Computed values

ordered Hf0.5Zr0.5SnO4 [P222] by SevenNet-0 (machine-learned potential) (remark: doubtful: the cell and its end members may not have kept one structure) => mixing energy relative to HfZr3O8 and HfSn3O8 in the P-42m structure -7.133 meV/atom